Simulation summary

Ti₄C₅ in No. 87, fixed Ti₄O₅ cell by DFT-r2SCAN => density of states within about 0.2 eV of the Fermi level 0.360 states/eV per atom
Li₅AgCu₄ in No. 65 by MS-B86bl => density of states within about 0.2 eV of the Fermi level 0.315 states/eV per atom
YC₈ in No. 191 by DFT-HSE06 => density of states within about 0.2 eV of the Fermi level 0.148 states/eV per atom
PtAg₅ in No. 189 by v2-sregTM => density of states within about 0.2 eV of the Fermi level 0.293 states/eV per atom
Rh₂CuIn₃ in No. 65 by DFT-HSE06 => density of states within about 0.2 eV of the Fermi level 0.303 states/eV per atom
Co₃NiRu₄ in No. 229 by DFT-HSE06 => density of states within about 0.2 eV of the Fermi level 0.364 states/eV per atom, spin polarisation near the Fermi level -61.04 %, largest spin moment on one atom 2.364 μB
Ge₇C in No. 8, fixed Si₇C cell by DFT-PBEsol => density of states within about 0.2 eV of the Fermi level 0.114 states/eV per atom
Ti₅VAu₂ in No. 115 by DFT-PBEsol => density of states within about 0.2 eV of the Fermi level 0.828 states/eV per atom, shear modulus (Hill average) 86.82 GPa, Young's modulus (Hill average) 221.0 GPa, elastic constant C11 298.7 GPa, elastic constant C12 88.68 GPa, elastic constant C13 93.03 GPa
SnGe₅C₂ in No. 160 by TM => density of states within about 0.2 eV of the Fermi level 0.089 states/eV per atom
TaNi₅ in No. 189, -3% [0001] uniaxial strain by DFT-PBEsol (remark: doubtful: the average over energy may be far from the value at the Fermi level itself, and can even change the other way) => density of states within about 0.2 eV of the Fermi level 0.735 states/eV per atom
Sn₃Se₄Te₂ in No. 164 by optB88-vdW => density of states within about 0.2 eV of the Fermi level 0.316 states/eV per atom
NbCu₄ in No. 87 by AM05 => density of states within about 0.2 eV of the Fermi level 0.665 states/eV per atom
BaLa₂Zn₂ in No. 65 by DFT-HSE06 => density of states within about 0.2 eV of the Fermi level 1.166 states/eV per atom, shear modulus (Hill average) 10.89 GPa, Young's modulus (Hill average) 27.09 GPa, Poisson's ratio (Hill average) 0.244, longitudinal speed of sound in a polycrystal 2.472 km/s, transverse speed of sound in a polycrystal 1.439 km/s
1T-VTe2 in P-3m1, +6.75% shear strain between [1-100] and [11-20] by HSE06+D3(BJ) => density of states within about 0.2 eV of the Fermi level 0.276 states/eV per atom, spin polarisation near the Fermi level 50.10 %, largest spin moment on one atom 1.645 μB, energy relative to the unstrained cell -9.911 meV/atom, shear stress 0.012 GPa
Ta₃Cu in No. 65 by DFT-HSE06 => density of states within about 0.2 eV of the Fermi level 0.648 states/eV per atom, mean Fermi velocity 5.205 10⁵ m/s
Ga2C in P-3m1, on the lattice of Al2C by DFT-PBEsol => density of states within about 0.2 eV of the Fermi level 0.255 states/eV per atom, mean Fermi velocity 7.084 10⁵ m/s, Drude plasma energy (mean over directions) 6.138 eV, Drude plasma energy (in the basal plane) 6.262 eV, Drude plasma energy (along c) 5.881 eV, resistivity times mean free path, ρλ (mean over directions) 11.96 10⁻¹⁶ Ω m²
TaNbMo in Imma by optB86b-vdW => density of states within about 0.2 eV of the Fermi level 0.480 states/eV per atom
CoNi₂CuAl₄ in No. 47 by DFT-r2SCAN => density of states within about 0.2 eV of the Fermi level 0.465 states/eV per atom
D019 MoIr₃, (112̄0) in-plane biaxial strain of +2.4%, no out-of-plane cell relaxation by MS2 => density of states within about 0.2 eV of the Fermi level 0.632 states/eV per atom
YTiInAl in No. 99, fixed YScInAl cell by DFT-r2SCAN => density of states within about 0.2 eV of the Fermi level 0.522 states/eV per atom, mean Fermi velocity 3.556 10⁵ m/s, spin polarisation near the Fermi level 8.40 %
SrPd₂Sn₂ in No. 139 by DFT-r2SCAN => density of states within about 0.2 eV of the Fermi level 0.512 states/eV per atom, Drude plasma energy (mean over directions) 5.441 eV, Drude plasma energy (in the basal plane) 5.378 eV, Drude plasma energy (along c) 5.565 eV, resistivity times mean free path, ρλ (mean over directions) 12.65 10⁻¹⁶ Ω m², resistivity times mean free path, ρλ (in the basal plane) 12.23 10⁻¹⁶ Ω m²
Zr₂IClBr₄ in No. 6 by DFT (LDA) => density of states within about 0.2 eV of the Fermi level 0.473 states/eV per atom
ZrZnInAl in Pmmm by DFT-HSE06 => density of states within about 0.2 eV of the Fermi level 0.217 states/eV per atom, mean Fermi velocity 9.492 10⁵ m/s
CsCl-type cobalt monosilicide, shear strain of +2.25% between the [001] and [110] directions by OFR2 => density of states within about 0.2 eV of the Fermi level 0.784 states/eV per atom, mean Fermi velocity 2.395 10⁵ m/s, spin polarisation near the Fermi level -67.17 %, largest spin moment on one atom 0.703 μB, energy relative to the unstrained cell 1.587 meV/atom, shear stress 2.101 GPa